## gaseous RhH(CO)2, name: dicarbonylhydridorhodium
binary-encounter-Bethe (BEB) theory on G0W0 levels//ωB97X-D3(BJ) results
remark: not checked against measurements
total ionization cross section at an incident electron energy of 50 eV: 12.3 Å²
total ionization cross section at an incident electron energy of 70 eV: 13.3 Å²
total ionization cross section at an incident electron energy of 100 eV: 13.2 Å²
total ionization cross section at an incident electron energy of 200 eV: 11.0 Å²
total ionization cross section at an incident electron energy of 500 eV: 6.77 Å²
total ionization cross section at an incident electron energy of 1000 eV: 4.18 Å²

## clean (100) surface of silicon with p(2×2) ordering of buckled dimers, Cl atom (bonded to Ta; Cl-Ta 2.25 Å; one of 2 alike) of intact adsorbed TaCl5, coverage 0.85 × 10¹⁴ cm⁻²
r2SCAN ΔSCF on r2SCAN+rVV10 geometries results
remark: not checked against measurements; partly dissociated, with a bond stretched by over 18%; at best metastable, as a reacted form is lower
Cl 2p3/2 initial-state CLS relative to the Cl bonded to Ta in the free TaCl5 molecule, mean of 5 such atoms: 0.78 eV

## H/diamond(110), neutral P atom on C's site, 1.07 nm² supercell
r2SCAN+rVV10 results
remark: a carrier lies partly on the slab's underside; its electronic state is in doubt
Bader charge of the P atom in the second atomic layer: 3.13 e
P Bader charge, third atomic layer: 3.20 e
q_Bader(P), fourth atomic layer: 3.22 e
q_Bader(P), fifth atomic layer: 3.23 e

## amorphous In-Ga-Zn oxide (In:Ga:Zn = 1:4:1), O atom (bonded to 1 In, 1 Ga and 1 Zn; 3.57 Å from the defect) at interstitial H (charge -1; as a hydroxyl; nearest metals Ga at 2.4 Å, In at 2.7 Å, Ga at 3.0 Å, Ga at 3.3 Å and Ga at 3.4 Å)
r²SCAN results
remark: such values missed their lab check; a learned potential made the glass; metals trap two of the electrons, and in HSE06 such forms are almost never as stable as charge +1; includes a lasting rearrangement of the glass
NQCC C_Q for ¹⁷O: 4.57 MHz
quadrupolar asymmetry: 0.25